Computed values

oxygen-vacancy–hydrogen complex near the interface of SiO$_2$-capped polar GaN, interface 1 between GaN (Ga face, (0001)) and amorphous SiO$_2$, 5.8 Å into the SiO$_2$ / r2SCAN meta-GGA (remark: one site in one model; the passivant doesn't stay bonded at the defect; the defect moves or rebonds away from this site; not checked against measurements) / defect passivation energy with a reservoir of H$_2$ molecules and a mid-gap Fermi level in GaN (negative for an exothermic reaction): -0.87 eV
non-crystalline In–Ga–Zn oxide with [In]:[Ga]:[Zn] = 2:1:2, O atom (neighbours Ga at 1.83 Å (which has 4 O), Zn at 1.97 Å (3 O), In at 2.13 Å (4 O); 2.75 Å from the defect) at an O vacancy (charge 0; the missing O was bonded to 2 In and 1 Zn; nearest metals In at 1.7 Å, In at 1.9 Å, Zn at 2.0 Å, Zn at 2.9 Å and Ga at 3.6 Å) / r2SCAN meta-GGA (remark: such values missed their lab check; a learned potential made the glass; the sign means little, as η is near 1) / electric quadrupole coupling constant C_Q of the O-17 nucleus: -5.05 MHz / electric field gradient asymmetry parameter: 0.92
slab model of the monoclinic Hf$_{0.5}$Zr$_{0.5}$O$_2$ (001) surface (P21/c, free-standing, 6 cation layers), 2×1 lateral cell, Hf and Zr alternating plane by plane, bare surfaces, 2 Dy on Hf sites and 1 O vacancy per 53 Å² cell, dopants in the middle layers / r²SCAN+rVV10 (remark: not checked against measurements) / effective coordination number averaged over Dy sites: 6.3 / average Dy bond length: 2.292 angstrom / average Bader charge of Dy: 2.12 e / closest Dy···Dy contact distance: 4.90 angstrom / minimum Dy–oxygen vacancy separation: 2.20 angstrom / average bond vector change in regions remote from the dopants: 0.14 angstrom
aqueous GaF$_2$(H$_2$O)-NHGa(OH)$_2$(H$_2$O) + F⁻ reaction (Ga–N cleavage, GaN cluster model), microsolvated by 3 extra waters, 1 mol/L etchant, metal binds the entering ligand first / ωB97M-V/SMD//B3LYP-D4 (remark: this method missed its lab check; includes the metal's uptake of water; the metal may hold too few waters; forms with a further bridge, which can be much lower, were left out) / ΔG$_{RC}$ relative to isolated reactants (T = 25 °C): -8.6 kJ mol⁻¹ / ΔG‡(TS1) vs. separated reactants (Ga–F formation, 25 °C): 6.6 kJ mol⁻¹ / ΔG(INT) relative to isolated reactants (bond unbroken, new metal-bound group other than H₂O, T = 25 °C): -20.4 kJ mol⁻¹ / free energy of the second transition state (Ga–N bond breaking) relative to the isolated reactants at 25 °C: 40.2 kJ mol⁻¹ / free energy of the product complex with respect to the isolated reactants at 25 °C: -30.6 kJ mol⁻¹
bare Ge(100) slab with p(2×2) dimer buckling, Cl atom (bonded to Si, and to Ge of the surface) of intact adsorbed Si2Cl6, surface coverage 0.78 nm⁻² / HSE06 ΔSCF on r²SCAN+rVV10 geometries (remark: not checked against measurements; at best metastable, as a reacted form is lower) / Cl 2p3/2 BE shift (reference: Cl attached to Si in Si$_2$Cl$_6$ vapor): -2.07 eV
VSi2 (P6222), interstitial O, under 1 bar of O2, if no compound forms / RPBE on rescaled r²SCAN geometries (remark: not checked against measurements) / log10 of the oxygen solubility (atoms per host atom) at 100 °C: -12.9 / log10 of the oxygen solubility (atoms per host atom) at 400 °C: -9.2 / log10 of the oxygen solubility (atoms per host atom) at 800 °C: -7.4
the transition state of the gas-phase insertion Ti(CH3)Cl3 + SiF2 → Ti(SiClF2)(CH3)Cl2, singlet path / ωB97X-D3(BJ) / breaking Ti–Cl bond length: 2.32 angstrom / bond order (Mayer) of the Ti–Cl bond undergoing cleavage: 0.82 / length of the forming Ti–Si bond: 2.78 angstrom / MBO(Ti···Si) for the bond being formed: 0.52 / length of the forming Si–Cl bond: 2.66 angstrom / MBO(Si···Cl) for the bond being formed: 0.34
MgO (Fm-3m), Sc$_\text{Mg}$-Vac$_\text{Mg}$ associate, charge +2, spin 3/2, about C2v symmetry, nucleus: O with 5 Mg at 2.09 to 2.20 Å, 2.97 Å from the atom with the most spin, mean of 2 alike / r²SCAN on HSE06 geometries (remark: in a test radical the isotropic part was over 25% off the all-electron value) / isotropic part of the ¹⁷O hyperfine tensor: -21.4 MHz / ¹⁷O anisotropic hfi parameter (A∥ − a)/2: -21.8 MHz
bare In0.5Ga0.5As(110), etch step *AsH + HCl(g) → Cl (on 1 In) + *AsH-H (HCl splitting its H-Cl bond; once the site has reacted with 1 HCl), 1.46 nm² cell / r²SCAN+rVV10 (remark: the alloy is an ordered stand-in) / change Δp in the outward component of the cell's electric dipole moment from the starting surface to the activated complex: -0.21 e Å / Δμ$_z$ per cell (surface with adsorbed products − initial surface, z pointing out of the surface): -0.24 e Å
elementary step Al(N(CH$_3$)$_2$)(Cp)* → Al(Cp)* + N(CH$_3$)$_2$* on the Al/Ir termination of IrAl(110) / harmonic transition-state theory on RPBE//rev-vdW-DF2 (remark: an adsorbate's ring lies on the surface, and has nearly left its metal; the barrier may be far too high, as the path may not begin at the reactant's lowest pose) / 200 °C forward rate constant, log10(k/s⁻¹): 3.0 / 300 °C forward rate constant, log10(k/s⁻¹): 4.9 / 400 °C forward rate constant, log10(k/s⁻¹): 6.2
monoclinic HfO$_2$ (P2$_1$/c), F$_\text{O}$-Nb$_\text{Hf}$ associate, energetically preferred configuration in each charge state / r2SCAN meta-GGA (remark: the supercell may bias an open shell's anisotropy; not checked against measurements) / algebraically smallest eigenvalue of P$_{ij}$, the elastic dipole tensor, in the 0 charge state (positive if the crystal expands): -0.4 eV / second-largest principal component of the elastic dipole tensor for charge state 0 (positive if the defect expands the lattice): 2.1 eV / highest principal component of the elastic dipole tensor, P$_{max}$ (charge state 0, positive for expansion of the host): 5.1 eV
Ir(CH$_2$CHCH$_2$)(CO)$_3$* dissociation into Ir(CH$_2$CHCH$_2$)(CO)$_2$* and CO* on O-precovered Ir(111) (7.4 O/nm²), supercell area of 1.61 nm² / harmonic transition-state theory on optB88-vdW//rev-vdW-DF2 (remark: the same calculation in rev-vdW-DF2 missed its lab check on clean surfaces' barriers; a ligand is bound by another atom than usual; an adsorbed state may be short-lived; may be too fast, as any rise to the separated fragments isn't counted) / 200 °C forward rate constant, log10(k/s⁻¹): 12.5 / 300 °C forward rate constant, log10(k/s⁻¹): 12.6 / 400 °C forward rate constant, log10(k/s⁻¹): 12.6
gas-phase dissociative electron attachment e⁻ + CrO2(NEtMe)2 → CrO2(NEtMe)⁻ + NEtMe / PBE0-D3(BJ)//ωB97X-D3(BJ) (remark: not checked against measurements; the double hybrid and the other functionals disagree) / thermochemical threshold at 0 K: 0.17 eV
a single Sb adatom on monolayer 1T-ZrS2 / HSE06+D3(BJ)//r²SCAN+rVV10 (remark: not checked against measurements) / energy of adsorption from the free atom (negative for stable adsorption): -1.072 eV
wurtzite GaN (P63mc), Cd on Ga's site next to Cd on Ga's site, net spin 1 μB at charge -1 and 0 μB at charge -2 / DD-r²SCAN (remark: the pair isn't bound at some charges; from an extrapolated curve; such barriers missed their lab check, and real ones can be far lower) / classical hole capture barrier at charge -2 from the configuration coordinate diagram: 1.35 eV
A-type La$_2$O$_3$, point defect Zr$_\text{i}$, in the energetically most favorable arrangement on its migration route / GGA-PBEsol (remark: a rival form or path lies close; the supercell may bias an open shell's anisotropy; not checked against measurements) / lowest principal value of the defect elastic dipole, q = +2, Fermi energy at the valence-band maximum (expansion positive): 8.3 eV / intermediate principal value of the elastic dipole tensor (positive = expansive) for charge state +2, Fermi level at the VBM: 11.1 eV / largest elastic dipole eigenvalue at charge +2, Fermi energy at the valence-band maximum (positive if the lattice expands): 11.1 eV